Simulation summary

## orthorhombic BaSr<sub>3</sub>SeTe<sub>3</sub> [Amm2], under biaxial strain of -2% in the (010) plane
TPSSh results
calculated bandgap: 2.23 eV

## trigonal Ac<sub>2</sub>O<sub>3</sub> [P-3m1], (0001)-plane biaxial strain: -3%, cell clamped out of plane
HSE06 results
mean nearest-neighbour distance: 2.468 Å
shortest O nearest-neighbour distance: 2.396 Å
longest O–X distance (X = first-shell neighbor): 2.755 Å

## orthorhombic CuSiO<sub>3</sub> [Pmma], under biaxial strain of -1.6% in the (001) plane
HSE06+D3(BJ) results
remark: not the ground state
magnetization M: 0.20 μ_B/atom

## orthorhombic In<sub>3</sub>PAs<sub>2</sub> [Immm]
MACE-MPA-0 (machine-learned potential) results
ΔH<sub>f</sub>: -0.03 eV per atom

## tetragonal TiW<sub>2</sub>Al<sub>5</sub> [P4/mmm]
HSE06 results
D(E) averaged from about 0.2 eV below to about 0.2 eV above E<sub>F</sub>: 0.311 states/eV per atom

## pyrochlore Lu<sub>2</sub>Pt<sub>2</sub>O<sub>7</sub>
revPBE0 results
lowest photon energy hν with α ≥ 10 μm⁻¹: 5.212 eV
optical reflectivity at a wavelength of 589 nm: 16.14 %
n(589 nm): 2.343
imaginary refractive index (589 nm): 0.000
n(193 nm): 2.714
imaginary refractive index (193 nm): 1.677

## orthorhombic Ag<sub>2</sub>CdSnSe<sub>4</sub> [Aem2]
HSE06 results
calculated bandgap: 0.00 eV

## tetragonal Y<sub>2</sub>Co<sub>5</sub>P<sub>2</sub> [P4/mmm]
HSEsol results
D(E) averaged from about 0.2 eV below to about 0.2 eV above E<sub>F</sub>: 0.341 states/eV per atom
spin polarisation in the vicinity of the Fermi level: -64.64 %
largest single-site spin moment (m<sub>max</sub>): 1.751 Bohr magnetons

## monoclinic Na<sub>2</sub>AlGaTe<sub>4</sub> [Pc]
HSE06 results
ΔH<sub>f</sub>: -0.77 eV per atom

## hexagonal Fe<sub>6</sub>BSi<sub>2</sub> [P-62m], under biaxial strain of -1.5% in the (0001) plane
r2SCAN results
unit-cell parameter a: 6.062 Å
unit-cell edge length c: 2.990 Å
volumetric mass density: 7.017 g cm⁻³
mean nearest-neighbour distance: 2.232 Å
shortest Fe nearest-neighbour distance: 2.091 Å
longest Fe–X distance (X = first-shell neighbor): 2.990 Å

## tetragonal PbZrO<sub>3</sub> [P4mm], with the lattice vectors of PbSnO<sub>3</sub>
optB86b-vdW results
harmonic average of the effective mass of holes over crystal directions: 0.542 mₑ

## wurtz-stannite MgCu<sub>2</sub>SiSe<sub>4</sub>, under biaxial strain of +4.5% in the (010) plane
DD-r2SCANH results
calculated smallest direct gap: 1.820 eV

## Ba5SrTi4O14 [Amm2]
r2SCAN-L results
electron band mass: 0.69 mₑ

## triclinic C<sub>20</sub>H<sub>16</sub> [P-1], at a pressure of 1.5 GPa
HISS results
calculated bandgap: 3.96 eV

## Li2InGaSe2Te2 [C2]
HSE06 results
mean atomic volume: 28.0 Å^3/atom

## Au2CoGeS4 [Pmn21], spins alternating (001) planes
HSE06 results
calculated smallest direct gap: 1.830 eV
largest single-site spin moment (m<sub>max</sub>): 2.534 Bohr magnetons

## tetragonal ordered Ge<sub>0.8</sub>Sn<sub>0.2</sub>O [I4]
MACE-MPA-0 (machine-learned potential) results
remark: without LO-TO splitting
highest-frequency Γ mode without LO–TO splitting: 464 cm⁻¹

## cubic IrRhZnGa [F-43m]
PET-OMat-S (machine-learned potential) results
lowest optical-branch frequency at the BZ center (negative for an imaginary mode): 150.1 cm⁻¹

## cubic Rb<sub>2</sub>CoF<sub>6</sub> [Fm-3m], uniaxial [001] strain of -3.6%, laterally clamped
PBEsol results
D(E) averaged from about 0.2 eV below to about 0.2 eV above E<sub>F</sub>: 0.889 states/eV per atom
spin polarisation in the vicinity of the Fermi level: -100 %
largest single-site spin moment (m<sub>max</sub>): 0.774 Bohr magnetons

## orthorhombic InAlPAs [Pmm2], uniaxial [001] strain of +3%, laterally clamped
PBEsol results
remark: doubtful
low-frequency dielectric constant: 13.9

## C38H22 [P21/c]
non-SCC DFTB+LJ (tight binding) results
calculated bandgap: 1.73 eV

## tetragonal Tl<sub>5</sub>AgO<sub>2</sub>Te [P4/mmm]
LDA results
remark: doubtful: it includes the strain energy of another functional's geometry
ΔH<sub>f</sub>: -0.23 eV per atom

## Cr2Os [Fd-3m]
HSE06 results
remark: doubtful: it includes the strain energy of another functional's geometry
ΔH<sub>f</sub>: 0.75 eV per atom

## triclinic AlSbSSe<sub>3</sub> [P1]
TASK results
electron band mass: 0.88 mₑ